Crystal & Symmetry & Case & Theory & Remark & Result \\
\hline
Ru(0001) (clean surface) & - & reaction HCOOH → O2CH* + H* (by O-H scission), A = 1.01 nm² per cell & rev-vdW-DF2//r2SCAN+rVV10 & r2SCAN+rVV10 missed its lab check on barriers & transition-state energy relative to the adsorbed state 0.33 eV; ΔE‡ relative to the separated reactants -0.50 eV \\
oxygen vacancy near the a-Al$_{2}$O$_{3}$/a-InGa$_{3}$Zn$_{2}$O$_{8}$ interface & - & z = 3.0 Å into a-Al$_{2}$O$_{3}$ (z = 0 at interface 1), bonding neighbors: 3 Al & TASK & one site in one model; a metastable level in HSE06; a nearby site is lower; a lower state of another sort isn't counted; a lower structure may be missing; the same calculation in HSE06 missed its lab check & (+2/+1) charge transition level above the a-InGa$_{3}$Zn$_{2}$O$_{8}$ VBM 2.36 eV \\
bare β-Si3N4(0001) & - & band of the C-H stretch of CH3 bonded to C (the 3rd highest in wavenumber of 3 such; one mode per cell) at the reacting site after the step Hf(NEtMe)4 → Hf(NEtMe)3* + NEtMe*, 1.5 nm² cell & r2SCAN+rVV10 & not checked against measurements; the product may have lower forms & infrared intensity I$_{⊥}$ (per cell, field perpendicular to the surface plane) 15 km/mol \\
MoP & P-6m2 & free-standing 1.12 nm thick (10-10) film, 8 atomic layers, unlike faces with the top one P-terminated, with 9.7 H atoms/nm² adsorbed in an ordered layer on the top face & PBEsol on rescaled r2SCAN geometries & - & DOS at E$_{F}$ per conductor atom 0.536 states/(eV atom) \\
α-quartz O$_{2}$Si & P3$_{2}$21, #154 & Fe$_{\mathrm{i}}$, charge +1, spin 3/2, about C2 symmetry, nucleus: Si with 4 O at 1.59 to 1.64 Å, 2.73 Å from the atom with the most spin & PBEsol on HSE06 geometries & the isotropic part lacks core polarization & ²⁹Si a$_{iso}$ 2.96 MHz; anisotropic part b of the silicon-29 hyperfine interaction (where A∥ = a + 2b) -0.72 MHz \\
cubic W & Pm-3n, #223 & dissolved Co & optB86b-vdW on r2SCAN geometries & the same calculation in r2SCAN missed its lab check & equilibrium activation enthalpy of interstitial diffusion, with its most stable site as the zero of energy 4.51 eV \\
a-InGaZnO$_{4}$ & - & O atom (bonded to 2 In and 2 Zn at 1.99 to 2.14 Å), melt-quench model no. 7, without defects & r2SCAN with semicore states & such values missed their lab check; a learned potential made the glass & ¹⁷O NMR quadrupolar coupling parameter C_Q -2.74 MHz \\
hydroxylated (0001) surface of α-Al$_{2}$O$_{3}$ at a bridging OH coverage of 15.3 nm⁻² & - & band of the O-H stretch of hydrogen-bonded OH bonded to two Al (the 2nd highest in wavenumber of 4 such; 3 modes per cell) at the reacting site before the step O-H* + O-MoF5* → (O)2MoF4* + HF (earlier: MoF6 binds at O-H and loses F as HF), in-plane cell area of 1.4 nm² & DFT-PBEsol & not checked against measurements & infrared intensity I$_{⊥}$ (per cell, field perpendicular to the surface plane) 110 km/mol \\
AlN(0001) with 0.75 ML OH and 0.25 ML H$_{2}$O on the top-layer Al sites & - & etch step *Al + *OH + HF(g) + HF(g) → *Al-F + HF(g) + H2O(g) (HF turning OH into H2O, with a second HF as the proton's relay), simulation cell of 1.00 nm² & r2SCAN+rVV10 & not checked against measurements; the polar slab has an unscreened field; the surface is metastable, as it has a lower form & reaction energy from separated reactants to separated products at the most favorable site found -0.52 eV \\
SiH2(NEt2)2 adsorbed on a free monolayer of MoS2 & - & coverage 0.72 per nm², intact & RPBE-D3//r2SCAN+rVV10 & not checked against measurements & adsorption energy (negative if bound) -0.77 eV \\
interstitial Zn in amorphous Al$_{2}$SiO$_{5}$ & - & +2 charge state, Fermi level at the middle of the gap, averaged over supercells using the most stable site in each & PBEsol on r2SCAN geometries & not checked against measurements; a learned potential made the glass & heat of solution relative to bulk Zn 0.64 eV; dissolution energy with respect to a free Zn atom -0.95 eV \\
amorphous In-Ga-O with In:Ga = 2:1 & - & O atom (bonded to 3 In and 1 Ga; 2.02 Å from the defect) at interstitial H (charge -1; as a hydroxyl; nearest metals Ga at 2.3 Å, In at 2.6 Å, Ga at 2.7 Å, In at 3.0 Å and Ga at 3.5 Å) & DFT-r2SCAN & not checked against measurements; a learned potential made the glass; it may ionize in a larger cell; metals trap two of the electrons, and in HSE06 such forms are almost never as stable as charge +1; includes a lasting rearrangement of the glass; without the cell's charged background, about 0.2 eV higher per unit of positive charge; with the core hole its sign may differ & initial-state O 1s core-level shift (CLS) from the mean O binding energy in the defect-free film 0.13 eV; initial-state oxygen 1s core-electron binding energy minus that of the same atom without the defect -0.18 eV \\
cubic Nb & Im-3m, #229 & free-standing 0.5 nm thick (100) film, decomposed using atomic-sphere projections, conduction along [001] at 300 K, film of 3 atomic planes & DFT-r2SCAN & - & layer-resolved ballistic conductance fraction (layer 1 from the top) 39.5 %; layer-resolved ballistic conductance fraction (layer 2 from the top) 21.1 % \\
pseudomorphic Ni/Pt(100) & - & - & r2SCAN+rVV10 & - & equibiaxial mismatch strain ε$_{xx}$ = ε$_{yy}$ relative to the film's own fcc (100) (tensile > 0) 13.3 %; in-plane misfit strain with respect to bcc (100) of the same atomic volume (positive in tension) 0.9 % \\
gas-phase reaction Zr(NMe2)3(StBu) → Zr(NMe2)3 + StBu & - & - & a collision-limit estimate on ωB97M-V//PBE0-D3(BJ) & not checked against measurements & common logarithm of an upper bound on the high-pressure-limit rate constant in s⁻¹ at 200 °C -22.6; common logarithm of an upper bound on the high-pressure-limit rate constant in s⁻¹ at 300 °C -15.2; common logarithm of an upper bound on the high-pressure-limit rate constant in s⁻¹ at 400 °C -9.9 \\
W/o-Hf$_{0.5}$Zr$_{0.5}$O$_{2}$/W stack in short circuit ((001)-oriented Pca2_1 film, (110)-oriented metal) & - & 8 cation monolayers, ordered alloy, bcc W epitaxially strained to the film, abrupt interfaces, single domain, cubic fluorite reference for P, modified top interface (outermost cations all La, 1/2 O vacancies per outermost cation), P directed from the film into the top electrode & LDA on r2SCAN+rVV10 geometries & the same calculation in HSE06 missed its lab check & electron barrier height for polarization directed away from the interface 1.20 eV; electron SBH at the interface on the head side of the polarization vector 1.25 eV; hole injection barrier at the electrode from which the polarization points away 2.78 eV; depth of the valence-band maximum below the electrode Fermi level (P toward the interface) 2.73 eV \\
C54 TiSi2(001) / 4 atomic planes of bcc Ta(110) / bcc Mo(110) junction & - & bottom crystal first, 6:15:16 matched surface cells, up to 4% strain, close-packed rows rotated 1° in the second crystal and 0° from those in the third, indexed with a < b < c & DFT-r2SCAN & this method missed its lab check; an idealized interface; it has moments that may be an artifact & work of adhesion (between the lower TiSi2 and the Ta) 4.17 J/m²; W$_{ad}$ (Ta/upper Mo) 5.19 J m-2 \\
non-crystalline In–Ga–Zn oxide with [In]:[Ga]:[Zn] = 5:1:6 & - & O atom (bonded to 2 In and 2 Zn; 3.18 Å from the defect) at an O vacancy holding one H (charge +1; as H on metal; the missing O was bonded to 1 In, 1 Ga and 2 Zn; nearest metals Zn at 1.9 Å, In at 2.0 Å, Ga at 2.9 Å, Zn at 3.5 Å and Zn at 3.6 Å) & HSE06 on r2SCAN geometries & such values missed their lab check; a learned potential made the glass; includes a lasting rearrangement of the glass; the sign means little, as η is near 1 & ¹⁷O NMR quadrupolar coupling parameter C_Q -1.41 MHz \\
a shorted capacitor of tetragonal (P4mm) BaTiO3 (001) between Pt(001) electrodes & - & 16 cation planes thick, ending in TiO2 below and BaO above, fcc Pt strained to fit the film, abrupt single-domain model, polarized toward the top interface & HSE06 band edges on the r2SCAN+rVV10 line-up & this method missed its lab check & electron barrier height for polarization directed away from the interface 0.85 eV; electron SBH at the interface on the head side of the polarization vector 1.46 eV; hole injection barrier at the electrode from which the polarization points away 2.49 eV; depth of the valence-band maximum below the electrode Fermi level (P toward the interface) 1.89 eV \\
RuF on Al-terminated RuAl(100) & - & - & rev-vdW-DF2 & some starts fell apart, so it may be short-lived & net Bader charge of the adsorbate -2.23 e; work function shift on adsorption at 1 adsorbate per 1.07 nm² 1.43 eV; highest harmonic vibrational frequency of the adsorbate 575 cm-1 \\
rhombohedral Rh$_{3}$Se$_{8}$ & R-3, #148 & r²SCAN geometry & LAK & - & product of bulk resistivity and electron mean free path for current along a, with constant mean free path 27.1 ×10⁻¹⁶ Ω m²; ρλ along the c axis at constant λ 162 ×10⁻¹⁶ Ω m²; resistivity scaling figure of merit ρλ (constant-λ approximation, from orientation-averaged σ) 37.5 ×10⁻¹⁶ Ω m² \\
wurtzite GaN with Sc on 25% of the cation sites, with the dopants filling whole columns along c & - & stress-free, Ga36Sc12N48 cell, uniform polarization reversal through the layered hexagonal structure & r2SCAN+rVV10 & - & spontaneous polarization P$_{s}$ (half the switched charge along c) 121.0 μC cm⁻²; average anion displacement relative to the cations 1.210 Å; path-averaged effective charge of an anion -3.00 e \\
the 180° domain wall on (100) in polar orthorhombic (Pca21) ZrO2 & - & with the tetragonal pattern kept and the polar layers shifted by half a cell, strained across the polar axis by -1.5% along a and 0% along b & LDA on r2SCAN+rVV10 geometries & not checked against measurements & domain wall energy 317.6 mJ/m² \\
the reaction HCHO* → HCO* + H* on Si-terminated CoSi2(111) & - & - & rev-vdW-DF2 & this method missed its lab check & barrier height from the adsorbed reactant to the transition state 0.67 eV; apparent activation barrier, referenced to the gas-phase reactant -0.56 eV \\
Si(111) capped by a monolayer of H, one on each topmost Si & - & etch step (*Si)GeH3 + HCl(g) → *SiH + GeH3Cl(g) (HCl breaking the last Ge-Si back bond), surface area of 1.15 nm² per cell & HSE06-D3(BJ)//r2SCAN+rVV10 & not checked against measurements & adsorption energy before reaction (negative if bound) -0.18 eV; energy of reaction between the separated reactants and the separated products -0.04 eV; reaction energy from the separated reactants to the adsorbed products, before desorption -0.27 eV; desorption energy of the product molecule 0.23 eV \\
amorphous In-Zn-O with In:Zn = 1:1 & - & O atom (neighbours Zn at 1.97 Å (which has 3 O), In at 2.12 Å (5 O), In at 2.23 Å (5 O), In at 2.27 Å (6 O); 2.7 Å from the defect) at an O vacancy (charge +2; the missing O was bonded to 2 In and 2 Zn; nearest metals Zn at 2.3 Å, In at 2.5 Å, In at 2.7 Å, Zn at 3.1 Å and Zn at 3.2 Å) & HSE06 on r2SCAN geometries & such values missed their lab check; a learned potential made the glass & ¹⁷O NMR quadrupolar coupling parameter C_Q -2.23 MHz; electric-field-gradient (EFG) asymmetry η 0.32 \\
surface reaction SiCl* + H* → HCl* + Si* on the Ni(111) surface & - & - & optB88-vdW//rev-vdW-DF2 & not checked against measurements & reaction energy at infinite separation of the adsorbed species 1.66 eV \\
wz-AlN:Ca,Zr with 16.7% Ca and 16.7% Zr as percentages of all cation sites & - & single-domain (0001) epitaxial film, +3% biaxial strain, alloy modeled by one Al$_{32}$Ca$_{8}$Zr$_{8}$N$_{48}$ SQS & DFT-r2SCAN & not checked against measurements & piezoelectric stress constant e33 2.42 C/m2; piezoelectric stress constant e31 -0.42 C/m2; piezoelectric stress constant e15 -0.10 C/m2; e$_{31}$,eff of a substrate-clamped thin film -1.87 C/m2 \\
the aqueous equilibrium [SiO2(OH)2]²⁻ + C3H4O4 ⇌ [Si(C3H2O4)(OH)4]²⁻ & - & ligand, in any protonation state: malonate & ωB97M-V/SMD//B3LYP-D4 with 12 explicit outer waters plus a DLPNO-CCSD(T) correction found without them & not checked against measurements, and ωB97M-V/SMD's mean absolute error on binding constants is 1.8 log units; a species often fell apart among outer waters & log10(K$_{eq}$) at T = 25 °C 5.7 \\
reaction MoO2Cl2(g) + 3/8 (CH3)2NNH2(g) → Mo(s) + 3/4 CO2(g) + 3/8 N2(g) + 2 HCl(g) + 1/2 H2O(g) & - & - & rev-vdW-DF2 & this method missed its lab check, putting depositions too far uphill & electronic reaction energy ΔE$_{r}$ 1.35 eV; Gibbs free energy change at 200 °C for gaseous reactants and products each at 1 bar -0.25 eV; Gibbs free energy change at 300 °C for gaseous reactants and products each at 1 bar -0.54 eV; Gibbs free energy change at 400 °C for gaseous reactants and products each at 1 bar -0.83 eV \\
body-centered tetragonal NbO$_{2}$ & I4$_{1}$/a, #88 & H$_{\mathrm{O}}$, 16f Wyckoff site, 3 Nb neighbours, mean distance 2.04 Å & DD-RSH-CAM & may be too shallow; a charge may not be stable; this method missed its lab check & trap level E$_{t}$ − E$_{v}$ (+/0) 1.12 eV; trap depth E$_{c}$ − E$_{t}$ (+/0) 0.41 eV; trap level E$_{t}$ − E$_{v}$ (0/-) 1.32 eV; trap depth E$_{c}$ − E$_{t}$ (0/-) 0.21 eV \\
Mg in place of one Si atom 3.5 Å below the Ni-terminated δ-Ni2Si(100) surface & - & axes b < a < c & r2SCAN+rVV10 on rescaled rev-vdW-DF2 geometries & the same calculation in rev-vdW-DF2 missed its lab check on pure metals; the clean slab may be magnetic & Mg-for-Si substitution energy vs. solid magnesium and silicon 1.62 eV \\